Simulation summary

r2SCAN+rVV10 run on InSe3 (P1) finished: ΔHf = -0.4 eV per atom
DFT (r2SCAN) run on MgCN2 (R-3m) finished: elongation of the equilibrium crystal habit = 1.77, flatness of the minimum-surface-energy crystal shape = 1, area fraction of the dominant facet family in the Wulff shape = 100 %, mean specific surface energy of the Wulff polyhedron = 0.55 J m-2, formation energy E_f of 5 nm NPs = -0.695 eV per atom, equilibrium morphology sphericity = 0.76
DFT (r2SCAN) run on Ag6GeO4(SeO4) (I4_1/amd) finished: G = 22 GPa, Young modulus = 61 GPa
DFT (r2SCAN) run on YTi4N5 (Immm) finished: G = 168 GPa, Young modulus = 413 GPa
DFT (r2SCAN) run on ZnInAlO4 (R3m), neutral vacant O site (Va_O) finished: M_tot(with vacancy) − M_tot(pristine) = 0.00 Bohr magnetons
DFT (r2SCAN) run on Cu4Sn (121) surface (I4/m) (remark: on (121), next to Cu) finished: energy barrier for dissociating gaseous H2 on the surface (r²SCAN) = 0.378 eV, dissociative chemisorption energy of H2 with fragments on neighbouring sites at the r²SCAN level = -0.73 eV, r2SCAN transition-state energy for H2 dissociation = 0.38 eV
DFT (r2SCAN) run on Sc2CuSi3 (Fmmm), (102) surface finished: electron work function = 4.3 eV
evGW0 from r2SCAN run on Sr3Ga2O6 (I4/mmm) finished: evGW0 direct band gap = 4.38 eV
DFT (r2SCAN) run on FeNi8 (I4/mmm), (411) surface finished: electron work function = 4.7 eV
the study of a defect (r2SCAN, against HSE06's band edges) run on B1 MgO, Na interstitial defect (Na_i) finished: defect formation energy E_f (EF at midgap, most favorable chemical potentials) = 6.43 eV, energy to form the interstitial from its elemental reservoir at a mid-gap Fermi level = 6.43 eV
DFT (r2SCAN) run on Ni3PtSi4 (P2_1/m) finished: elongation of the equilibrium crystal habit = 1.08, flatness of the minimum-surface-energy crystal shape = 1.11, area fraction of the dominant facet family in the Wulff shape = 17.6 %, mean specific surface energy of the Wulff polyhedron = 1.66 J m-2, formation energy E_f of 5 nm NPs = -0.358 eV per atom, equilibrium morphology sphericity = 0.94
DFT (r2SCAN) run on cubic double perovskite Ba2HoTaO6 finished: crystal density = 7.93 g/cc, ΔE vs. competing phases = -89 meV per atom